Calculations on In3P2As (No. 156) with HSE12 yield a theoretical band gap of 1.28 eV.
With r²SCAN+D3(BJ), we obtain for CsNa2H3 (No. 71) a theoretical band gap of 3.44 eV.
With HISS, we obtain for Pt4AgTi5 (Pmmm) a theoretical band gap of 0.00 eV.
With rVV10, we obtain for GaSeF (No. 12) a theoretical band gap of 1.72 eV.
With HSE06, we obtain for KSeO2H (No. 11) a theoretical band gap of 4.07 eV.
Calculations on Al2Pt (No. 140) (lattice fixed to that of Al2Cu) with optB86b-vdW yield a theoretical band gap of 0.00 eV. In experiments on unstrained Al2Pt (Fm-3m), the band gap is 0 eV (a metal, no gap).
With HSE06, we obtain for YCd5 (F-43m) a theoretical band gap of 0.00 eV.
Calculations on NbTa3 (No. 123) (lattice fixed to that of NbMo3) with r²SCAN+rVV10 yield a theoretical band gap of 0.00 eV.